Computed values

Compound & Space group & System & Theory & Remark & Average DOS within approximately ±0.4 eV of the Fermi level [states/eV per atom] \\
\hline
MoRh₂Zn & No. 123 & neutral antisite molybdenum on the zinc sublattice, 32-atom supercell & PBEsol & - & 0.548 \\
AsP₅Sr₈ & No. 82 & neutral hydrogen at an interstitial site, 28-atom supercell & LDA & - & 0.751 \\
Ag₄PdSr & No. 216 & lanthanum-for-strontium substitution, on 1 of 4 sublattice sites & PBEsol & doubtful: the average over energy may be far from the value at the Fermi level itself, and can even change the other way & 0.343 \\
Se₃Sn₂TaTe₅V & No. 6 & - & r²SCAN+D3(BJ) & - & 0.445 \\